{"compound": "SrYPt2P2", "space_group": "P-3m1", "system": "Se substituting for P, 1 in 8", "method": "HSE06", "D(E) averaged from about 0.4 eV below to about 0.4 eV above EF [states/eV per atom]": 0.178}
{"compound": "Ag3In4Sn", "space_group": "P3m1", "system": "neutral In-on-Sn antisite, 32-atom cell", "method": "HSE06", "remark": "doubtful", "D(E) averaged from about 0.4 eV below to about 0.4 eV above EF [states/eV per atom]": 0.310}
{"compound": "NbMo3S2Se6", "space_group": "P-6m2", "system": "arsenic substitutional on selenium (site 3 of 3), on 1 of 18 sublattice sites", "method": "rVV10", "D(E) averaged from about 0.4 eV below to about 0.4 eV above EF [states/eV per atom]": 0.365}
{"compound": "Zr2TiMoC4", "space_group": "R3m", "system": "neutral Zr vacancy (site 2 of 2), 32-atom cell", "method": "HSE06", "D(E) averaged from about 0.4 eV below to about 0.4 eV above EF [states/eV per atom]": 0.270}